At the r2SCAN+rVV10 level, C6H10Cl4N4Pt in P-1 (at 1 GPa) (remark: doubtful) shows a reciprocal of the direction-averaged inverse hole effective mass of 3.658 m0.

At the PBEsol level, Al7AsSb6 in I-4m2 shows a reciprocal of the direction-averaged inverse hole effective mass of 0.184 m0.

According to PBEsol, Ag3SO4F in P-43m (-3.6% biaxial strain in the (001) plane, other dimensions held) has a reciprocal of the direction-averaged inverse hole effective mass of 1.263 m0, an energy relative to the unstrained structure of 21.17 meV/atom and a ⟨σ$_{∥}$⟩ (tension positive) of -7.174 GPa.

According to rVV10, bismuth oxyfluoride in R$\bar{3}$m (+3% shear deformation between [1$\bar{1}$00] and [0001]) (remark: doubtful) has a reciprocal of the direction-averaged inverse hole effective mass of 1.661 m0.

According to PBEsol+D3(BJ), C$_{4}$H$_{6}$ in C2/m (remark: doubtful) has a reciprocal of the direction-averaged inverse hole effective mass of 1.329 m0.

At the vdW-DF-cx level, C6H23N3NiO7Se in P-1 (remark: doubtful) shows a reciprocal of the direction-averaged inverse hole effective mass of 8.422 m0.

At the HLE17 level, Nb$_{2}$Re$_{2}$S$_{7}$Te in Pm (+1% uniaxial deformation along [010]) (remark: doubtful: the gap is so narrow that the bands may be inverted) shows a reciprocal of the direction-averaged inverse hole effective mass of 1.633 m0.

According to PBEsol, BaRhO$_{6}$I in P312 (remark: doubtful: two programs disagree under PBEsol) has a reciprocal of the direction-averaged inverse hole effective mass of 2.343 m0.

At the PBEsol+D3(BJ) level, ZnGaF5 in Immm (-1.5% uniaxial strain along [100]) (remark: doubtful) shows a reciprocal of the direction-averaged inverse hole effective mass of 1.792 m0.

According to GLLB-SC, CaSn$_{2}$Te$_{3}$ in P$\bar{3}$m1 (under biaxial strain of +2% in the (0001) plane) has a reciprocal of the direction-averaged inverse hole effective mass of 0.183 m0.

At the GLLB-SC level, Cd$_{3}$Zn$_{2}$STe$_{4}$ in Cm shows a reciprocal of the direction-averaged inverse hole effective mass of 0.228 m0.

At the rev-vdW-DF2 level, Ga$_{5}$Al$_{3}$Se$_{7}$S in P3m1 shows a reciprocal of the direction-averaged inverse hole effective mass of 0.343 m0.

At the PBEsol level, PbZn7O8 in P3m1 (+4.5% biaxial strain in the (0001) plane, other dimensions held) shows a reciprocal of the direction-averaged inverse hole effective mass of 1.956 m0, an energy relative to the unstrained structure of 39.22 meV/atom and a ⟨σ$_{∥}$⟩ (tension positive) of 10.17 GPa.

At the rMGGAC level, Rb$_{4}$HfS$_{4}$ in I$\bar{4}$2m shows a reciprocal of the direction-averaged inverse hole effective mass of 3.356 m0.

At the rVV10 level, C$_{22}$H$_{18}$O$_{2}$ in P$\bar{1}$ (P = 2 GPa) (remark: doubtful) shows a reciprocal of the direction-averaged inverse hole effective mass of 3.534 m0.

According to mBJ, LaTlSe2 in R-3m has a reciprocal of the direction-averaged inverse hole effective mass of 0.426 m0.

According to optB88-vdW, tetragonal AuBr2Cs in P4/nmm has a reciprocal of the direction-averaged inverse hole effective mass of 1.290 m0.

According to r2SCAN, Cd6HgS7 in R3m has a reciprocal of the direction-averaged inverse hole effective mass of 0.367 m0.

According to PBEsol, Cs$_{2}$NiBrCl$_{5}$ in I4mm (under biaxial strain of +1.2% in the (001) plane) (remark: doubtful) has a reciprocal of the direction-averaged inverse hole effective mass of 1.522 m0.

According to HSEsol, β-oxygen (O) (remark: doubtful) has a reciprocal of the direction-averaged inverse hole effective mass of 4.865 m0.

At the r2SCAN level, Pb$_{2}$ZrSnO$_{6}$ in P4mm shows a reciprocal of the direction-averaged inverse hole effective mass of 1.005 m0.

At the LDA+SOC level, Ne in Fm-3m (remark: doubtful) shows a reciprocal of the direction-averaged inverse hole effective mass of 5.612 m0.

At the r2SCAN level, BeHgZn3Se5 in C222, #21 (C2 order with 40% unlike pairs) shows a reciprocal of the direction-averaged inverse hole effective mass of 0.273 m0.

According to r2SCAN, Pb$_{2}$Sn$_{4}$Zn$_{2}$SeS$_{7}$ in P1 has a reciprocal of the direction-averaged inverse hole effective mass of 0.644 m0.

According to r2SCAN, MgHg$_{2}$ZnTe$_{4}$ in R3m has a reciprocal of the direction-averaged inverse hole effective mass of 0.144 m0.

According to HLE17, CsGaTe$_{2}$ in Ama2 (+0.75% shear deformation between [100] and [001]) (remark: doubtful) has a reciprocal of the direction-averaged inverse hole effective mass of 1.321 m0.

At the PBEsol level, In$_{2}$C$_{3}$N$_{6}$ in C2/m (remark: doubtful) shows a reciprocal of the direction-averaged inverse hole effective mass of 2.596 m0.

At the PBEsol level, Al$_{7}$PSb$_{6}$ in I$\bar{4}$m2 shows a reciprocal of the direction-averaged inverse hole effective mass of 0.193 m0, a Voigt–Reuss–Hill shear modulus of 30.41 GPa, an aggregate Young's modulus Y (VRH) of 77.51 GPa, a second-order elastic constant C$_{11}$ of 104.1 GPa and a second-order elastic constant C$_{12}$ of 25.52 GPa.

At the TASK level, CdH12TeO9 in R3 (remark: doubtful) shows a reciprocal of the direction-averaged inverse hole effective mass of 6.125 m0.

At the LDA level, LiZrRhGe in F$\bar{4}$3m shows a reciprocal of the direction-averaged inverse hole effective mass of 0.914 m0, a Voigt–Reuss–Hill shear modulus of 73.57 GPa, an aggregate Young's modulus Y (VRH) of 191.1 GPa, a second-order elastic constant C$_{11}$ of 217.9 GPa and a second-order elastic constant C$_{12}$ of 128.7 GPa.

According to r2SCAN+D3(BJ)-ATM, C$_{10}$H$_{8}$N$_{2}$S$_{2}$ in P2$_{1}$/c has a reciprocal of the direction-averaged inverse hole effective mass of 1.275 m0.

According to PBEsol, B-niobium pentoxide in C2/c has a reciprocal of the direction-averaged inverse hole effective mass of 3.524 m0.